| Formula | Symmetry | Method | m_e* [mₑ] |
|---|---|---|---|
| iron(III) vanadate | Imma | r²SCAN+U | 1.60 |
| SrCa5Te6 (strontium calcium telluride) | C2/m | r²SCAN+rVV10 | 0.37 |
| YBi2ScO6 (yttrium bismuth scandium oxide) | R3 | r2SCAN | 0.77 |
| CsSrSbCl6 | P312 | r²SCAN+rVV10 | 1.40 |
| C10H16O10Zn | P-1 | r²SCAN+rVV10 | 2.40 |
| FeSc2TiO6 | P1 | r²SCAN+U | 7.90 |
| Cs8O3Cl2 | C2/m | r²SCAN+rVV10 | 0.47 |
| Ba2ZnPuS5 (barium zinc plutonium sulfide) | Cmc21 | r²SCAN+rVV10 | 8.20 |